Calculated properties

r2SCAN gives calcium- and silicon-codoped wurtzite AlN, with 16.7% and 16.7% of cation sites occupied, respectively ((0001) film, equibiaxial strain +3%, one SQS realization (Al$_{32}$Ca$_{8}$Si$_{8}$N$_{48}$), lowest unconstrained path found for polarization switching in 48 f.u.) (remark: not checked against measurements) a transition-state energy for polarization switching, relative to the initial polar state of 56.8 meV per formula unit.
r2SCAN predicts that a Ni$_{Si}$ center in zinc-blende Si$_{0.5}$Ge$_{0.5}$ (chemically ordered alloy, most stable configuration at every charge state) (remark: the spin is unsure; not checked against measurements) has a relaxation volume in charge state -1 with the Fermi level at the valence band maximum of -5.1 Å3, a relaxation volume in charge state -1 with the Fermi level at the conduction band minimum of -2.3 Å3, a minimum dE_f/dε over defect orientations for biaxial tensile strain in the (001) plane, q = -1, E$_{F}$ at the VBM of -70 meV/%, a max. slope of formation energy vs. (001) biaxial tensile strain across orientational variants of the defect, q = -1, E$_{F}$ = VBM of 88 meV/%, a strain sensitivity of the defect formation energy under [110] uniaxial tensile stress, signed minimum over orientations (q = -1, Fermi level at VBM) of -73 meV/% and a maximum strain derivative of the defect formation energy over orientations, uniaxial tension along [110], charge state -1, Fermi level at the VBM of 42 meV/%.
r2SCAN+rVV10 gives the reaction B-O + CH3OH → B-OCH3 + H-O of one molecule with one B-O bond in amorphous Si$_{28}$B$_{6}$P$_{4}$O$_{75}$ (BPSG, 3 B : 2 P : 14 Si) (at one 1.38 Å bond picked for a low transition state, with the attacked B bonded to 3 O, and the leaving O to 1 B and 1 Si at an angle of 127° to the bond, before the molecule comes) (remark: the glass is a bond-switching model) a Bader charge on B at the site of attack of 2.41 e and a partial charge (Bader) on the leaving O of -1.63 e.
r2SCAN+rVV10 predicts that the band of the Hf-O stretch of OH bonded to Hf and In (mixed with the In-O stretch of OH bonded to Hf and In; one mode per cell) at the reacting site after the step O-H* + HfCl4 → O-HfCl3* + HCl on hydroxylated (111) facet of bixbyite-structured In$_{2}$O$_{3}$ with 3.4 bridged OH groups/nm² (in-plane cell area of 1.8 nm²) (remark: the product may have lower forms) has an average length of the stretching bonds of 2.129 Å, a Cartesian IFC between the bonded atoms in the bond direction of 6.9 eV/Å² and a relative contribution of the named vibration to the band of 48 %.
rev-vdW-DF2 gives the B adsorbate on a Si-terminated tetragonal WSi$_{2}$(112) slab (most favorable site, 1.2 B atoms nm⁻²) (remark: metastable, as a structure with a displaced host atom lies lower) a height h of B above the top atoms of the bare surface of 0.58 Å, a d$_{min}$(B–Si) of 1.91 Å, a d$_{min}$(B–W) of 2.19 Å and a Bader charge of the boron atom of -1.22 e.
rev-vdW-DF2 gives the reaction Ru(acac)2(CO)2* + O* → Ru(acac)(CO)2* + CH3C(O)2CHC(CH3)O* on Ru(10-11) (acac: acetylacetonate) (remark: the saddle is only one stage's, and another may be higher; the barrier may be far too high, as the path may not begin at the reactant's lowest pose; DFT didn't follow the whole path) a transition-state Ru–O bond length for the bond being broken of 2.87 Å, a carbon-oxygen distance in the activated complex (bond being formed) of 1.44 Å, a magnitude of the imaginary frequency at the transition state in the rigid-slab approximation of 105 cm⁻¹, a transition-state net Bader charge of the adsorbate of -2.42 e and a ZPE(TS) − ZPE(reactant state) of 0.05 eV.
HSE06 gives arsenic on the aluminum site near the interface of Al$_{2}$O$_{3}$ on cation-terminated In$_{0.5}$Ga$_{0.5}$As(001) (1.5 Å into the amorphous Al2O3 from interface 1, the upper cation-terminated (001) face of In0.5Ga0.5As against Al2O3, at a site bonded to 4 O) (remark: one site in one model) a net spin polarization N↑ − N↓ in charge state 0 of 0.00 μB, a shortest bond length of the As atom, to O, charge state 0 of 1.732 Å and a net atomic charge on the As atom from IAO population analysis, charge state 0 of 1.34 e.
PBEsol gives polar orthorhombic HfO$_{2}$ (space group Pca2_1) with 3.12% of the cations replaced by La and 3.12% by P (σ = 0, Hf$_{30}$LaPO$_{64}$ SQS (one configuration), monodomain, direction 1 = longest axis, direction 3 = +P defined from the fluorite structure) (remark: not checked against measurements) a C$_{44}$ of 84 GPa, a C$_{55}$ of 77 GPa and a C$_{66}$ of 114 GPa.